Computed values

## MgZnSSe (P3m1, #156)
RPBE+D3 results
calculated band gap: 1.82 eV